First-principles data

- rutile hafnia: GGA-PBEsol lowest optical phonon at the zone centre (negative if imaginary) 97.04 cm⁻¹, mean lattice thermal conductivity at 300 K 23.68 W/(m K), lattice thermal conductivity across the c axis at 300 K 19.86 W/(m K), lattice thermal conductivity along the c axis at 300 K 31.30 W/(m K), mean lattice thermal conductivity at 300 K with a single isotope of each element 23.80 W/(m K) [lab value: HfO2 (phase not stated): thermal conductivity 1.14 W/(m K) (298 to 698 K), thermal conductivity 1.73 W/(m K) (ceramic), thermal conductivity 1.7 W/(m K) (typical insulator ceramic)]
- Y2ScInN4 [#166]: PET-OMAD-S (machine-learned potential) bulk modulus 168 GPa
- AlBP2 [#115]: GGA-PBEsol elastic Debye temperature 702.2 K
- rhombohedral germanium telluride, biaxial ε_∥ = +1.6%, (0001) plane: SCAN (remark: doubtful) hole mass (harmonic mean over directions) 0.063 m_e [lab value: GeTe (R3m): hole mass 0.3 m_e (2e+20 carriers per cm³, density-of-states)]